Within MS2, a rock-salt ScBi(0 0 1) slab (Fm-3m) (slab thickness = 8.9 Å) (remark: doubtful: it includes the strain energy of another functional's geometry) is found to have a surface energy of 0.61 J m⁻².
a LuTe(10-10) slab (P63/mmc) (slab thickness = 10.4 Å) was studied in PBEsol, where its computed energy gap equals 0.00 eV.
Within LDA, Al3Nb3N8 (P-6) is found to have an atomic volume of 13.6 Å³/atom.
Within PBE, an Al2CS(11-20) slab (R3m) (slab thickness = 10.4 Å) is found to have a valence band maximum below the vacuum level of 4.77 eV.
Within Stillinger-Weber (force field), Zn3CdS4 (P-43m) is found to have an atomic volume of 21.1 Å³/atom.
a marcasite-type OsP2(0 1 0) slab (slab thickness = 8.8 Å) was studied in AM05 (remark: doubtful: it includes the strain energy of another functional's geometry), where its surface energy equals 2.18 J m⁻².
a cubic AlP(1 1 0) slab (slab thickness = 5.8 Å) was studied in PBEsol, where its electron affinity equals 5.26 eV.
N substituting for Se in HfSe2 (P-3m1) (under -0.5% of biaxial strain in the (0001) plane, 25% N) was studied in r2SCAN+rVV10 (remark: doubtful: the moment doesn't fit the electron count, so bands are partly filled on this k-mesh), where its net spin magnetic moment per cell equals 0.754 Bohr magnetons and its highest spin moment of any atom equals 0.311 Bohr magnetons.
Within PBE, a Ga_Sn center in SnSiGe2 (R3m) (1 in every 7 substituted) (remark: doubtful: it includes the strain energy of another functional's geometry) is found to have a ΔE_sub of -0.23 eV.
Within vdW-DF-cx, BPC2 (P2221) (remark: doubtful: it includes the strain energy of another functional's geometry) is found to have a formation energy of 0.18 eV per atom.
Cu2MnGaTe4 (I-4) was studied in PBE, where its mean density of states in a window of roughly ±0.4 eV centred on EF equals 0.302 states/eV per atom, its spin polarisation in the vicinity of the Fermi level equals 73.11 % and its highest spin moment of any atom equals 3.817 Bohr magnetons.
Within PBE+D3(BJ), Sn2ZnO3 (P21/m) is found to have an average interlayer spacing of 4.661 angstrom.